Task: estimate the r²SCAN result for a neutral Sb vacancy in AgCu2SbTe4 [I-42m] (40-atom cell).
Answer: mean outward displacement of first-shell atoms from the defect site -0.321 Å and displacement d_max of the most displaced host atom 0.356 Å

Task: estimate the r²SCAN result for a neutral Cr vacancy (site 4 of 4) in KCr3S5 [C2/m] (36-atom cell) (remark: not the ground state).
Answer: mean outward displacement of first-shell atoms from the defect site 0.112 Å and displacement d_max of the most displaced host atom 0.274 Å

Q: What does HSE06 give for Cu₂HgIn₂S₅ (010) [No. 8] (7.9 Å film)?
A: The calculated lowest direct bandgap is 1.503 eV.

Task: estimate the r²SCAN result for TiNbSb [No. 129].
Answer: a-axis lattice constant 3.559 Å, unit-cell parameter c 8.835 Å, volumetric mass density 7.791 g cm⁻³, mean nearest-neighbour distance 2.871 Å and separation of the closest pair of atoms 2.864 Å

Q: What does PET-OMAD-S (machine-learned potential) give for Mg₃Pb₄Se₇ [No. 12]?
A: The arithmetic mean of the Voigt and Reuss shear moduli is 26.59 GPa, the Hill-averaged Young's modulus is 67.62 GPa, the Voigt-Reuss-Hill Poisson ratio ν_VRH is 0.272, the aggregate compressional wave velocity VP is 3.506 km s⁻¹, the transverse sound velocity vt of the polycrystalline aggregate is 1.963 km s⁻¹ and the ΘD (elastic) is 222.5 K.

Q: What does r²SCAN give for a neutral vacant Y site (next to 4 S and 2 Te) in Y₃Te₂S₂ [No. 2] (35-atom cell)?
A: The near-Fermi-level density of states (DOS, window half-width ≈ 0.4 eV) is 0.175 states/eV per atom.

Task: estimate the r²SCAN result for Rh₂NiAl₄ [No. 166].
Answer: near-Fermi-level density of states (DOS, window half-width ≈ 0.2 eV) 0.269 states/eV per atom

Q: What does HISS give for Cu₂Al (001) [No. 141] (16.7 Å film)?
A: The work function Φ is 4.5 eV.

Task: estimate the r²SCAN result for a Bi substitutional on Ge (site 1 of 3) in La₂Ni₃RhGe₄ [No. 21] (1 in 12).
Answer: near-Fermi-level density of states (DOS, window half-width ≈ 0.4 eV) 0.618 states/eV per atom

Task: estimate the HSE06 result for a neutral vacant Ba site in BaHfAs₂ [No. 194] (32-atom cell).
Answer: near-Fermi-level density of states (DOS, window half-width ≈ 0.4 eV) 0.206 states/eV per atom

Task: estimate the PBEsol result for Hf₃Zr₄TaN₈ [No. 156].
Answer: near-Fermi-level density of states (DOS, window half-width ≈ 0.4 eV) 0.273 states/eV per atom

Task: estimate the BEEF-vdW result for Au₅Cu (010) [No. 38] (8.5 Å film).
Answer: near-Fermi-level density of states (DOS, window half-width ≈ 0.2 eV) 0.330 states/eV per atom